First-principles data

When TmScPt intermetallic in #62 is calculated with r2SCAN, the volume is 21.8 Å³/atom.

When ZnSe with 38% ZnS, doped with 10^15.6 cm⁻³ N, grown at 600 °C with anion share 0.31 and 10^0 bar of hydrogen, annealed at 600 °C is calculated with VASP (PBEsol with hybrid band edges) (remark: hydrogen from H2 or its compound with the anion, whichever gives it the lower chemical potential), the log10 of the holes per cm³ is 15.55, the log10 of the compensating charge per cm³ is 13.11 and the supersaturation is -0.316 eV.

When zircon-type VBiO4 is calculated with r2SCAN, the electronic permittivity by r2SCAN is 5.34.

When GaAs with 1×10¹⁶ cm⁻³ Ge at +0.4% strain is calculated with VASP (r2SCAN) (remark: the next with an even envelope), the splitting to the next level is 16.3 meV.

When Sc2Ir3Ga intermetallic in #194 is calculated with r2SCAN, the density is 12.45 g/cm³, the energy above competing phases is 48 meV/atom, the cohesive energy is 6.28 eV/atom and the states at Fermi level is 0.43 per eV per atom.

We ran HSE06 on AgAuS2 in C2/m and found that its calculated band gap is 0.64 eV.

We ran our DFT code (PBEsol) on GaN: GaN with 1 C added and 2 N removed, in charge state −1, structure 02eafc and found that its energy from the start is 0.25 eV.

When Ga-doped 4H-SiC (10^18.3 cm⁻³) grown at 2200 °C with an anion share of 1 is calculated with our DFT code (r2SCAN), the log10 of the holes per cm³ is 17.50.

We ran r2SCAN on Li2SO4·H2O in P21 and found that its energy of formation is -1.75 eV/atom. When it is measured, the formation enthalpy is -411.57 kcal/mol for Li2SO4(H2O) (298 K).

We ran r2SCAN on Nd2Ni3IrP4 (neodymium nickel iridium phosphide) in #115 and found that its density is 8.47 g/cm³, its energy above competing phases is 83 meV/atom and its states at Fermi level is 0.40 per eV per atom.

We ran r2SCAN+rVV10 on ecandrewsite (TiZnO3) and found that its energy of formation is -2.71 eV/atom. Measurements on it find a formation enthalpy of -309.1 kcal/mol, or -2.681 eV/atom (298 K).

When SrCoN (strontium cobalt nitride) in #63 is calculated with r2SCAN+rVV10, the volume is 17.7 Å³/atom.

When InSn2Te4 (indium tin telluride) in #166 is calculated with r2SCAN+rVV10, the density is 6.47 g/cm³, the energy above competing phases is -2 meV/atom, the cohesive energy is 3.12 eV/atom and the states at Fermi level is 0.33 per eV per atom.

When Sc2LiPo2Te2 in #164 is calculated with r2SCAN+rVV10, the calculated band gap is 0.00 eV.

When MoUO4F4 in #150 is calculated with r2SCAN+rVV10, the energy of formation is -2.92 eV/atom.

When Hf2PdH2 (hafnium palladium hydride) in #139 is calculated with r2SCAN, the volume is 12.5 Å³/atom.

We ran VASP (HSE06 single points, Freysoldt) on threefold vacancy beside Sr in HfO2, 4 nm on 3.5 nm of SiO2 and found that its binding energy is 1.96 eV, its memory window is 2.97 V, its log10 of the retention time in s is 7.24 and its log10 of the erase time in s is -2.09.

We ran r2SCAN on RaAl3 in Cmcm and found that its net moment is 0.00 μB/atom.

We ran our DFT code (PBEsol) on HfO2: polar orthorhombic HfO2 with 1 O, 1 Si, 1 Y and 1 H added, and 2 Hf removed, in charge state −2, structure 6a893d and found that its energy from the start is -1.01 eV.

We ran PET-MAD, by classical dynamics on RbBaF3 in Pnma (element: F, temperature: 800, vacancies: 0) (remark: an upper limit) and found that its log10 of F's tracer diffusion coefficient (or its upper limit) at 800 K in the perfect crystal, in dynamics under a universal potential is -5.82 cm²/s and its log10 of F's ionic conductivity (or its upper limit) at 800 K in the perfect crystal, in dynamics under a universal potential is -0.92 S/cm.

When sulvanite-type TaCu3Te4 is calculated with DD-RSH-CAM with spin-orbit coupling, the calculated band gap is 1.71 eV.

When BaY2In3 intermetallic in #123 is calculated with PBE, the volume is 30.3 Å³/atom.

When BAs–BP alloy (10% BP) doped with Be to 10^18.75 cm⁻³, grown at 900 °C, anion share 0.5 and a hydrogen partial pressure of 10^−3 bar, with a post-growth anneal at 575 °C is calculated with VASP (PBEsol with hybrid band edges) (remark: an upper limit), the log10 of the compensating charge per cm³ is 12.

When MgAlBO4 in Pnma is calculated with r2SCAN, the energy of formation is -2.98 eV/atom.

We ran r2SCAN on Ca2PbBi2O9 in R-3 and found that its net moment is 0.00 μB/atom.

When Sm2O3 (samarium oxide) in #164 is calculated with r2SCAN, the density is 7.86 g/cm³ and the energy above competing phases is 17 meV/atom. In the lab, Sm2O3 (phase not stated) shows a density of 7.11 g/cm³.

We ran r2SCAN+rVV10 on Sr3V2O8 in R-3m and found that its energy of formation is -3.18 eV/atom.

We ran r2SCAN on MgPd2Tl2Pb in R3m and found that its volume is 23.4 Å³/atom.

We ran r2SCAN+rVV10 on the (001) surface plane of KPdTe (potassium palladium telluride) in #129 and found that its work function is 1.85 eV.

We ran r2SCAN+rVV10 on Bi2AuTe5 in R-3m and found that its energy of formation is -0.11 eV/atom.

When the (010) surface of Ba2PtAg in Pmn21 is calculated with r2SCAN, the work function is 1.93 eV.

We ran r2SCAN on RaPtP in P-6m2 and found that its calculated band gap is 0.00 eV.